GaNH2 in R3m by rev-vdW-DF2 → atomic volume 10.5 Å3/atom
Mo3Ir in Pm-3n by BEEF-vdW → formation enthalpy -0.09 eV atom⁻¹
chalcopyrite zinc germanium arsenide, biaxially strained by +2.4% in the (110) plane by r2SCAN → lowest zone-center optical phonon frequency (negative if imaginary) 76.92 cm⁻¹
ordered HgS0.6Te0.4 in I-4m2 by PBEsol → bulk modulus B0 52 GPa
ordered AgI0.25Cl0.25Br0.5 in I-4 by WC → directionally averaged hole effective mass (harmonic mean) 0.493 mₑ
Sc2AuAl in P4/mmm by PBEsol → formation enthalpy -0.63 eV atom⁻¹
ordered Ta0.5Nb0.5Co2Al3 in I4/mmm by r²SCAN+SOC → density of states within about 0.4 eV of the Fermi energy 0.485 states/eV per atom
LaYW2N6 in Amm2 by PBEsol → formation enthalpy -1.04 eV atom⁻¹
Sc2RuNi in Fm-3m by vdW-DF-C09 (remark: without LO-TO splitting) → ω_max(Γ) 278 cm⁻¹
A-lanthanum oxide, [1-100], [0001] shear strain component = +1.8% by SCAN → ΔE vs. the undeformed cell 1.008 meV/atom, shear stress 1.121 GPa
LaCoAl5 in P4/mmm, at a pressure of 6 GPa by r2SCAN → lattice constant a 4.193 Å, unit cell dimension c 6.916 Å, crystal density 4.543 g/cm3, avg. NN distance rNN 2.597 Å, smallest first-neighbour distance of cobalt 2.450 Å, distance from Co to its farthest first-shell neighbor 2.450 Å
Sn4Ge7Si in P3m1 by MACE-MPA-0 (machine-learned potential) → formation enthalpy 0.07 eV atom⁻¹
ordered Mg0.4Cd0.6S0.6Te0.4 in R3m by PET-OMat-S+D3(BJ) (machine-learned potential) → arithmetic mean of the Voigt and Reuss shear moduli 13.66 GPa, polycrystalline Young's modulus (Hill) 37.42 GPa, elastic constant C11 71.33 GPa, elastic constant C12 38.05 GPa, elastic constant C13 33.40 GPa, elastic constant C33 80.28 GPa
ordered In0.375Ga0.625P0.25As0.75 in R3m, at a pressure of 1 GPa by r²SCAN+D4 → calculated energy gap 0.43 eV
Ag2ZnSiS2Se2 in C2 by mBJ → directionally averaged hole effective mass (harmonic mean) 1.326 mₑ
ordered Cd0.4Hg0.4Zn0.2Se in Cm, biaxially strained by -0.75% in the (001) plane by PET-OMAD-S (machine-learned potential) (remark: without LO-TO splitting) → ω_max(Γ) 210 cm⁻¹
Ca2Co2AgAuGe4 in C222 by HSE12s (remark: not the ground state) → density of states within about 0.4 eV of the Fermi energy 0.278 states/eV per atom, spin polarization P close to the Fermi level -3.20 %, maximum atom-resolved spin moment 2.072 μB
BaPb3SbSe2Br in Immm by HSE06 → directionally averaged hole effective mass (harmonic mean) 0.162 mₑ, highest Gamma-point phonon wavenumber of the calculated cell 156.2 cm⁻¹
PdCu in R-3m by PET-OMAD-S (machine-learned potential) → bulk modulus B0 172 GPa
AlSiTe3 in C2/m by LDA → lowest zone-center optical phonon frequency (negative if imaginary) 66.46 cm⁻¹
TaNbAu8 in Cmmm by SCAN (remark: doubtful: it includes the strain energy of another functional's geometry) → formation enthalpy -0.15 eV atom⁻¹
CaMoN2 in P6_3/mmc by PET-MAD-S 1.6 (machine-learned potential) → lowest zone-center optical phonon frequency (negative if imaginary) 115.4 cm⁻¹, lattice thermal conductivity at 300 K, averaged over x, y and z 36.15 W/(m K), phonon thermal conductivity perpendicular to the c-axis at 300 K 44.73 W/(m K), κL,c(300 K) 18.98 W/(m K), orientation-averaged phonon thermal conductivity at 300 K for isotopically pure material 43.55 W/(m K)
LaNbS4 in I4_1/a by PBEsol → lowest zone-center optical phonon frequency (negative if imaginary) 40.83 cm⁻¹
CdAs2 in P-3m1 by LDA+SOC (remark: doubtful: it includes the strain energy of another functional's geometry) → formation enthalpy 0.09 eV atom⁻¹; vs expt.: CdAs2 (I4122): formation enthalpy = -4.2 kcal/mol, or -0.0607 eV/atom (298 K)